First-principles data

[vdW-DF-cx] Cu7 In1 O4 (#12): hole mass (harmonic mean over directions) = 1.387 m_e
[GLLB-SC] ordered Ba0.5Sr0.5Zr0.5Ti0.5O3 (#216), +3% uniaxial strain along [001] (remark: doubtful): hole mass (harmonic mean over directions) = 1.693 m_e
[mBJ] C10H14O4Pt (P-1) (remark: doubtful): hole mass (harmonic mean over directions) = 2.992 m_e
[r2SCAN meta-GGA] Ga2InPAs2 (Imm2): hole mass (harmonic mean over directions) = 0.141 m_e